Computed values

| Compound | Method | Remark | Result |
|---|---|---|---|
| amorphous B37Si27Ba18P18 oxide | r2SCAN with HSE06's shift | a learned potential made the glass | calculated Eg (Tauc) 7.08 eV; n(633 nm) 1.559 |
| non-crystalline Fe–Nb–B (68 at.% Fe, 16 at.% Nb and 16 at.% B) | r2SCAN meta-GGA | a learned potential made the glass | mass density (ρ) 7.656 g/cm^3; CN_avg 12.2; bond length (mean) 2.571 Å; formation energy per atom 0.0531 eV/atom |
| glassy TaTiGeOx (Ta:Ti:Ge = 71:17:12) | r2SCAN with HSE06's shift | a learned potential made the glass | calculated Eg (Tauc) 4.50 eV; n(633 nm) 2.074 |
| glassy InSiGaSnOx (In:Si:Ga:Sn = 41:24:22:13) | r2SCAN with HSE06's shift | a learned potential made the glass | n(633 nm) 1.880 |
| glassy SiBTiOx (Si:B:Ti = 59:23:18) | r2SCAN meta-GGA | a learned potential made the glass | static relative permittivity 4.47 |
| glassy Zr-Hf-Al-Si-O-N (cation ratio Zr:Hf:Al:Si = 64:16:12:8, N/(N+O) = 0.29) | r2SCAN with HSE06's shift | a learned potential made the glass | calculated Eg (Tauc) 3.61 eV; n(633 nm) 2.318 |
| glassy SnZnGaOx (Sn:Zn:Ga = 37:33:30) | r2SCAN meta-GGA | a learned potential made the glass | static relative permittivity 14.0 |
| glassy AlHfSiOx (Al:Hf:Si = 47:29:24) | r2SCAN+rVV10 | a learned potential made the glass | mass density (ρ) 4.985 g/cm^3; Young's modulus E 132 GPa; mean number of nearest neighbours around a cation 4.95; bond length (mean) 1.884 Å; formation energy per atom -3.28 eV/atom |
| glassy Ag–Si–Te (20 at.% Ag, 22 at.% Si and 58 at.% Te) | r2SCAN meta-GGA | a learned potential made the glass | static relative permittivity 23.8 |
| amorphous Nb50Zr50 oxide | r2SCAN meta-GGA | a learned potential made the glass | static relative permittivity 22.4 |
| amorphous Si90Zr10 oxynitride with 76% N | r2SCAN with HSE06's shift | a learned potential made the glass | calculated Eg (Tauc) 3.63 eV; n(633 nm) 2.024 |
| glassy Ge–As–Se (24 at.% Ge, 14 at.% As and 62 at.% Se) | r2SCAN+rVV10 | a learned potential made the glass | mass density (ρ) 4.290 g/cm^3; Young's modulus E 15.9 GPa; CN_avg 2.62; bond length (mean) 2.398 Å; formation energy per atom -0.151 eV/atom |
| glassy Ge–Te–Se (23 at.% Ge, 27 at.% Te and 50 at.% Se) | r2SCAN+rVV10 | a learned potential made the glass | mass density (ρ) 4.634 g/cm^3; Young's modulus E 16.7 GPa; CN_avg 2.48; bond length (mean) 2.475 Å; formation energy per atom -0.0968 eV/atom |
| glassy TiLaNbOx (Ti:La:Nb = 62:28:10) | r2SCAN+rVV10 | a learned potential made the glass | mass density (ρ) 4.748 g/cm^3; Young's modulus E 95.8 GPa; mean number of nearest neighbours around a cation 6.12; bond length (mean) 2.144 Å; formation energy per atom -3.43 eV/atom |
| glassy Ge–Sb–Te (37 at.% Ge, 25 at.% Sb and 38 at.% Te) | r2SCAN+rVV10 | a learned potential made the glass | mass density (ρ) 5.652 g/cm^3; Young's modulus E 32.1 GPa; CN_avg 3.06; bond length (mean) 2.719 Å; formation energy per atom 0.0774 eV/atom |
| glassy Ga–Ge–As–Se (14 at.% Ga, 20 at.% Ge, 21 at.% As and 45 at.% Se) | r2SCAN with HSE06's shift | a learned potential made the glass; this method failed a lab check: Tauc gap, between like materials | calculated Eg (Tauc) 1.12 eV |
| glassy Ge–Si–Se (14 at.% Ge, 19 at.% Si and 67 at.% Se) | r2SCAN with HSE06's shift | a learned potential made the glass | n(1550 nm) 2.271 |
| glassy TiNbAlOx (Ti:Nb:Al = 75:15:10) | r2SCAN with HSE06's shift | a learned potential made the glass | calculated Eg (Tauc) 4.02 eV; n(633 nm) 2.346 |
| glassy Si-Al-Zr-B-O-N (cation ratio Si:Al:Zr:B = 52:29:10:9, N/(N+O) = 0.16) | r2SCAN with HSE06's shift | a learned potential made the glass | calculated Eg (Tauc) 4.79 eV; n(633 nm) 1.712 |
| glassy zinc tin indium oxide (Zn0.43Sn0.37In0.2O1.47) | r2SCAN meta-GGA | a learned potential made the glass | static relative permittivity 16.4 |
| glassy Ge–Te (39 at.% Ge and 61 at.% Te) | r2SCAN meta-GGA | a learned potential made the glass | static relative permittivity 34.0 |
| glassy AlTiOx (Al:Ti = 82:18) | r2SCAN+rVV10 | a learned potential made the glass | mass density (ρ) 3.379 g/cm^3; Young's modulus E 155 GPa; mean number of nearest neighbours around a cation 4.79; bond length (mean) 1.837 Å; formation energy per atom -3.24 eV/atom |
| amorphous Ge25Sb18Se57 | r2SCAN+rVV10 | a learned potential made the glass | mass density (ρ) 4.840 g/cm^3; Young's modulus E 21.3 GPa; CN_avg 2.71; bond length (mean) 2.510 Å; formation energy per atom -0.166 eV/atom |
| glassy Si-Al-O-N (cation ratio Si:Al = 56:44, N/(N+O) = 0.17) | r2SCAN+rVV10 | a learned potential made the glass | mass density (ρ) 2.714 g/cm^3; Young's modulus E 114 GPa; mean number of nearest neighbours around a cation 4.09; bond length (mean) 1.723 Å; formation energy per atom -2.67 eV/atom |
| glassy AlSiTiBaOx (Al:Si:Ti:Ba = 47:35:11:7) | r2SCAN+rVV10 | a learned potential made the glass | mass density (ρ) 3.046 g/cm^3; Young's modulus E 90.4 GPa; mean number of nearest neighbours around a cation 4.57; bond length (mean) 1.888 Å; formation energy per atom -3.14 eV/atom |
| glassy Si-Ca-O-N (cation ratio Si:Ca = 65:35, N/(N+O) = 0.29) | r2SCAN meta-GGA | a learned potential made the glass | static relative permittivity 9.14 |
| glassy Al-Si-O-N (cation ratio Al:Si = 60:40, N/(N+O) = 0.31) | r2SCAN with HSE06's shift | a learned potential made the glass | calculated Eg (Tauc) 5.31 eV; n(633 nm) 1.770 |
| glassy HfAlTiOx (Hf:Al:Ti = 73:22:5) | r2SCAN+rVV10 | a learned potential made the glass | mass density (ρ) 8.209 g/cm^3; Young's modulus E 156 GPa; mean number of nearest neighbours around a cation 6.00; bond length (mean) 2.048 Å; formation energy per atom -3.61 eV/atom |
| glassy Al-Si-O-N (cation ratio Al:Si = 65:35, N/(N+O) = 0.48) | r2SCAN with HSE06's shift | a learned potential made the glass | calculated Eg (Tauc) 4.81 eV; n(633 nm) 1.858 |
| glassy Si-Al-O-N (cation ratio Si:Al = 79:21, N/(N+O) = 0.51) | r2SCAN with HSE06's shift | a learned potential made the glass | calculated Eg (Tauc) 5.34 eV; n(633 nm) 1.800 |
| amorphous Hf83Si17 oxide | r2SCAN meta-GGA | a learned potential made the glass | static relative permittivity 16.2 |
| glassy TaHfOx (Ta:Hf = 54:46) | r2SCAN with HSE06's shift | a learned potential made the glass | calculated Eg (Tauc) 4.84 eV; n(633 nm) 2.098 |